{"compound": "Ba2Cu2AsSbF2", "space_group": "P4mm", "method": "SevenNet-l3i5 (machine-learned potential)", "heat of formation [eV/atom]": -1.72}
{"compound": "scandium rhodium tin germanide Sc2Rh4SnGe", "space_group": "P4/nmm", "method": "HSE06 hybrid DFT", "heat of formation [eV/atom]": -1.13}